Task: estimate the RPBE on rescaled rev-vdW-DF2 geometries result for I_Al in RhAl(110) (Al/Rh-terminated, site depth 2.2 Å) (remark: the same calculation in rev-vdW-DF2 missed its lab check on pure metals).
Answer: energy to replace one aluminum atom with iodine, referred to gaseous HI less half a molecule of H2 and to solid aluminum 5.70 eV and segregation energy ΔE_seg referenced to a like site 4.3 Å beneath the surface (negative values favour this site) -0.84 eV

Q: What does harmonic transition-state theory on rev-vdW-DF2 give for the surface reaction SiH3N(C(CH3)(NCH3))(CH3)(ads) → Me-amd(ads) + SiH3(ads) on RhSi(011) (MnP structure, Si termination, b < a < c) (Me-amd: N,N'-dimethylacetamidinate) (remark: this method missed its lab check on barriers; a lower path, on which other bonds change too, may exist; it probably has a faster way to split; only an estimate, as no saddle converged)?
A: The log10 of the forward rate constant in s⁻¹ at 200 °C is 7.2, the log10 of the forward rate constant in s⁻¹ at 300 °C is 8.2, the log10 of the forward rate constant in s⁻¹ at 400 °C is 8.9, the log10 of the reverse rate constant in s⁻¹ at 300 °C, per site at unit coverages is -1.3 and the log10 of the reactive uptake coefficient per gas-surface collision at T = 300 °C is 0.0.

Task: estimate the a collision-limit estimate on r²SCAN-D4//PBE0-D3(BJ) result for the gas-phase reaction PPhCl2 → PCl2 + Ph (remark: not checked against measurements).
Answer: common logarithm of an upper bound on the high-pressure-limit rate constant in s⁻¹ at 200 °C -14.1, common logarithm of an upper bound on the high-pressure-limit rate constant in s⁻¹ at 300 °C -8.3 and common logarithm of an upper bound on the high-pressure-limit rate constant in s⁻¹ at 400 °C -4.2

Q: What does PBE0-D3(BJ)//ωB97X-D3(BJ) give for the gas-phase reaction e + SnF(OH)3 → Sn(OH)3 + F⁺ + 2e (remark: not checked against measurements)?
A: The 0 K thermochemical threshold energy is 22.07 eV.

Q: What does BEEF-vdW on rev-vdW-DF2 geometries give for an ordered monolayer of the alkyne C10H18 (R-C≡CH → RCC* + ½ H2, R = octyl) on adsorbate-free Cu(111) surface (molecules packed at 4.55 per nm², 1 to a cell) (remark: not checked against measurements)?
A: The grafting energy per molecule from the vapour onto the ungrafted surface (favourable when negative) is -0.73 eV and the work function of the surface without the monolayer is 4.97 eV.

Q: What does DLPNO-CCSD(T)/CBS//B3LYP-D4 plus ωB97M-V/SMD solvation with no outer waters and a literature proton hydration energy give for the aqueous equilibrium [TaF(OH)4(H2O)] ⇌ [TaF(OH)5]⁻ + H⁺ (remark: the same calculation in ωB97M-V/SMD missed its lab check; the method's mean absolute error on like measurements is 4.4 log units)?
A: The −log₁₀ Ka (T = 25 °C) is 5.7.

Q: What does rev-vdW-DF2 give for SiH(CH3)3* → SiH(CH3)2* + CH3* on Ru(0001) (remark: not checked against measurements)?
A: The reaction energy relative to isolated adsorbed species, without coadsorbate interactions is -1.88 eV.

Q: What does ωB97M(2)//PBE0-D3(BJ) give for the gas-phase reaction Zn(OtBu)2 + H2O → Zn(OH)(OtBu) + tBuOH (remark: not checked against measurements)?
A: The ΔH(298 K) of reaction is 3.3 kJ/mol.